{"formula": "GeBi4Te7", "sg": "P-3m1", "case": "Sc substituting for Bi (site 2 of 2), 1 in 12", "xc": "optB88-vdW", "remark": "doubtful", "substitution energy E_sub [eV]": -2.50}
{"formula": "Hf2ZrSiC4", "sg": "P3m1, trigonal", "case": "Al dopant on a Si site, substituted fraction x = 1/4", "xc": "GGA-PBEsol", "remark": "doubtful", "substitution energy E_sub [eV]": 0.40}
{"formula": "InAlPSb", "sg": "P3m1, trigonal", "case": "Bi dopant on a Sb site (next to 1 Al and 3 In), substituted fraction x = 1/18", "xc": "SCAN+rVV10", "remark": "doubtful: it includes the strain energy of another functional's geometry", "substitution energy E_sub [eV]": 0.45}
{"formula": "tetragonal perovskite SrHfO3", "case": "Mo dopant on a Sr site, substituted fraction x = 1/8", "xc": "r2SCAN+D3(BJ)", "remark": "doubtful: the cell's symmetry or starting geometry may have kept it from a lower structure", "substitution energy E_sub [eV]": 7.94}